DFT results

Compound  Symmetry  Theory  Schottky barrier for electrons against Al(001) by r2SCAN with HSE06's edges [eV]  Schottky barrier for holes against Al(001) by r2SCAN with HSE06's edges [eV]
Ca₂YNbO₆  P2₁/c, no. 14  r2SCAN with HSE06's edges  1.27  3.77
Ba2YTaO6  I4/m  r2SCAN with HSE06's edges  1.76  3.32